Simulation summary

## KTcO5As (space group P-1)
r²SCAN results
largest atomic magnetic moment: 1.41 μB
magnetization: 0.00 T
E(lowest non-FM order) − E(FM): -232.1 meV per magnetic atom

## VO(101) (space group Pmmn)
r²SCAN results
IP: 2.0 eV

## Mo3S7 (space group P1)
r2SCAN+rVV10 results
ρ: 4.25 g/cm^3
energy relative to the most stable decomposition products: 12 meV/atom
E_coh: 4.83 eV per atom

## TaSnO4 (space group I-42m)
r2SCAN+rVV10 results
ρ: 7.20 g/cm^3
energy relative to the most stable decomposition products: 171 meV/atom
E_coh: 6.28 eV per atom

## In4C4PH12ClF12 (space group F-43m)
r²SCAN results
ρ: 3.59 g/cm^3
energy relative to the most stable decomposition products: 60 meV/atom
E_coh: 3.88 eV per atom

## MnZrLuB6 (space group Pmma)
r²SCAN results
ρ: 7.43 g/cm^3
energy relative to the most stable decomposition products: 44 meV/atom
E_coh: 6.37 eV per atom
N(E_F): 0.10 per eV per atom

## NbAuN2 (space group R-3m)
r²SCAN results
volume: 13 Å3/atom

## Zn2Lu2O5 (space group C2/m)
r²SCAN results
magnetic moment per atom: 0.0 μB per atom

## zinc-blende LiBr(110)
r²SCAN results
IP: 7.5 eV

## V3Al5Be4O16 (space group Pmn21)
r2SCAN+U results
ρ: 3.97 g/cm^3
energy relative to the most stable decomposition products: 2 meV/atom

## CoMgO3 (space group P-1), u: 11.0, double counting: following, bands: pbesol, kelvin: 600
PBEsol+DMFT at 600 K with U = 11 eV results
magnetic-ion character at the poorer band edge in DMFT, set to 0 if gapless or if a wide band determines the gap: 0.00 %

## Cr2ScAs2 (space group P-3m1)
r2SCAN+rVV10 results
volume: 17 Å3/atom